DFT results

## IrGe2 (#58)
PBEsol results
ΔHf: -0.26 eV per atom

## Sn2CSi5 (#35)
MS0 results
ΔHf: 0.41 eV per atom

## GaSbO4 (#12)
PBEsol results
ΔHf: -1.54 eV per atom

## Ca2Au2AsBi (#156)
HSE06 results
ΔHf: -0.79 eV per atom

## YAgSe2 (P3m1)
PET-OMAD-S (machine-learned potential) results
ΔHf: -1.20 eV per atom

## InCdPS (#160)
HSE06 results
remark: doubtful: it includes the strain energy of another functional's geometry
ΔHf: -0.52 eV per atom

## Sr6Mg3Zn2Cu (Cmmm)
PBEsol results
ΔHf: -0.05 eV per atom

## GaRu2W (#123)
PBEsol results
ΔHf: -0.20 eV per atom

## Sr2SiF8 (#12)
LDA results
ΔHf: -3.91 eV per atom

## Hf3MoCN3 (Amm2)
PBEsol results
ΔHf: -1.34 eV per atom

## ZrBaF6 (#67)
r²SCAN results
ΔHf: -4.17 eV per atom

## Ir2ZnGe (P4/mmm)
HSE06 results
ΔHf: -0.30 eV per atom